Simulation summary

With BEEF-vdW, we obtain for Ir2Rh (Immm) a DOS near EF (about ±0.2 eV) of 1.089 states/eV per atom and an average Fermi velocity of 5.058 10⁵ m/s. With rVV10, we obtain for Zr4P2Se3S (Pm, monoclinic) (-1.5% uniaxial strain along [100]) (remark: doubtful) a DOS near EF (about ±0.2 eV) of 0.366 states/eV per atom. With r2SCAN meta-GGA, we obtain for T′-lanthanum copper oxide (-1% biaxial strain in the (001) plane) a DOS near EF (about ±0.2 eV) of 0.103 states/eV per atom, a strain energy Es of 2.972 meV/atom and a direction-averaged in-plane stress σip (positive for tension) of -3.361 GPa. Calculations on La2InSi2 (Immm, orthorhombic) with vdW-DF-cx yield a DOS near EF (about ±0.2 eV) of 0.665 states/eV per atom.